Simulation summary

linear response in PBEsol predicts that tetragonal Ra2AgO4 (I4/mmm) has an electron-phonon mass enhancement parameter λ of 0.21. r2SCAN gives Fe4TeSe5 (P1) a ρ_calc of 4.91 g/cm3 and a cohesive energy of the solid of 3.61 eV per atom. PBEsol+DMFT at 600 K predicts that Mn5O6 (C2/m) (double counting: following, kelvin: 600) has a percentage of magnetic-ion-derived states at the poorer edge of the DMFT gap E_g, reported as 0 if E_g is zero or set by a wide band of 36 % and a mean long-time local moment on manganese in dynamical mean-field theory of 4.4 μB. r2SCAN gives orthorhombic Mg3Pd5O12 (Immm) a formation energy from the elements of -1.22 eV per atom.